Crystal  Case  Theory  Remark  ¹⁷O Fermi contact term [MHz]  Principal value of A(¹⁷O) with the smallest magnitude [MHz]  Principal value of A(¹⁷O) with the second-largest magnitude [MHz]  ¹⁷O hyperfine coupling Azz (largest-magnitude principal value) [MHz]
low-density a-InGaZnO4 (ρ = 5.53 g/cm³)  O atom (neighbours Ga at 1.91 Å (which has 4 O), Zn at 1.91 Å (4 O), In at 2.05 Å (3 O); 2.42 Å from the defect) at an O vacancy holding one H (charge 0; as H on metal; the missing O was bonded to 3 In and 1 Ga; nearest metals Ga at 1.9 Å, In at 2.3 Å, In at 2.5 Å, In at 2.8 Å and In at 2.9 Å)  HSE06 on r²SCAN geometries  not checked against measurements; a learned potential made the glass; this form is never the stable one in HSE06  -30.3  -16.1  -16.6  -58.0